{"formula": "tetragonal TiNbN2 (titanium niobium nitride)", "sg": "I41/amd", "xc": "DFT-PBEsol", "volume [Å³ per atom]": 10}
{"formula": "monoclinic W2SnMoSe4Te4", "sg": "Cm", "case": "biaxial ε_∥ = +2%, (100) plane", "xc": "DFT-PBE", "density of states within about 0.4 eV of the Fermi level [states/eV per atom]": 0.254}
{"formula": "orthorhombic FeNiB (iron nickel boride)", "sg": "Amm2", "case": "uniaxial strain ∥ [001]: +1.5%", "xc": "DFT-PBE", "longest distance from Fe to its first shell of neighbours [Å]": 2.703, "mean transverse strain [%]": -0.424}
{"formula": "NiAs-type ScTe", "sg": "P63/mmc", "case": "+1% biaxial strain in the (0001) plane", "xc": "DFT-PBE", "remark": "without LO-TO splitting", "highest zone-center phonon frequency [cm⁻¹]": 214}